DFT results

monoclinic K5NaO3 (No. 12) by r2SCAN -> average Bader charge of K 0.76 e, average Bader charge of Na 0.82 e, average Bader charge of O -1.53 e
K4SiO4 (P21/c) by r2SCAN -> average Bader charge of K 0.83 e, average Bader charge of Si 3.27 e, average Bader charge of O -1.64 e
Mn2P2S7 (C2) by r2SCAN -> average Bader charge of Mn 1.25 e, average Bader charge of P 1.58 e, average Bader charge of S -0.81 e
tetragonal YMg30CoO32 (No. 123) by r²SCAN+U -> average Bader charge of Y 2.12 e, average Bader charge of Mg 1.74 e, average Bader charge of Co 0.68 e, average Bader charge of O -1.72 e
orthorhombic LiIO2F2 (No. 63) by r2SCAN -> average Bader charge of Li 0.93 e, average Bader charge of I 2.85 e, average Bader charge of O -1.15 e, average Bader charge of F -0.74 e
orthorhombic Sr2Zn3 (No. 64) by r2SCAN -> average Bader charge of Sr 1.24 e, average Bader charge of Zn -0.83 e
orthorhombic CuS2 (No. 58) by r2SCAN -> average Bader charge of Cu 0.68 e, average Bader charge of S -0.34 e
Pd6AlSe2 (I4mm) by r2SCAN -> average Bader charge of Pd -0.24 e, average Bader charge of Al 1.79 e, average Bader charge of Se -0.18 e
monoclinic LaY2PuS4 (No. 10) by r2SCAN -> average Bader charge of La 1.51 e, average Bader charge of Y 1.80 e, average Bader charge of Pu 1.36 e, average Bader charge of S -1.62 e
tetragonal SrPd4Si4 (No. 87) by r2SCAN -> average Bader charge of Sr 1.47 e, average Bader charge of Pd -0.94 e, average Bader charge of Si 0.57 e
tetragonal HfCd2In (No. 123) by r2SCAN -> average Bader charge of Hf 1.24 e, average Bader charge of Cd -0.38 e, average Bader charge of In -0.48 e
monoclinic Y5ScN6 (No. 12) by r2SCAN -> average Bader charge of Y 1.96 e, average Bader charge of Sc 1.90 e, average Bader charge of N -1.95 e
rhombohedral Sc4Pd2CuGa (No. 166) by r2SCAN -> average Bader charge of Sc 1.54 e, average Bader charge of Pd -1.82 e, average Bader charge of Cu -1.28 e, average Bader charge of Ga -1.25 e
Rb2Ba3Br8 (C2/m) by r²SCAN+rVV10 -> average Bader charge of Rb 0.87 e, average Bader charge of Ba 1.56 e, average Bader charge of Br -0.80 e
monoclinic Sc2MgPd2Zn2 (No. 12) by r2SCAN -> average Bader charge of Sc 1.55 e, average Bader charge of Mg 1.51 e, average Bader charge of Pd -1.86 e, average Bader charge of Zn -0.45 e
monoclinic Ba2Ru2As2N (No. 12) by r2SCAN -> average Bader charge of Ba 1.27 e, average Bader charge of Ru 0.08 e, average Bader charge of As -0.75 e, average Bader charge of N -1.19 e